LAK on r²SCAN geometries predicts that a Ga atom (bonded to 4 O; 3.72 Å from the defect) at interstitial H (charge +1; as a hydroxyl; nearest metals Ga at 2.4 Å, Zn at 2.5 Å, Zn at 2.6 Å, Ga at 2.7 Å and Ga at 3.0 Å) in amorphous Ga-Zn oxide (Ga:Zn = 2:1) (remark: such values missed their lab check; a learned potential made the glass; includes a lasting rearrangement of the glass) has a quadrupole coupling C_Q of ⁷¹Ga of 8.1 MHz.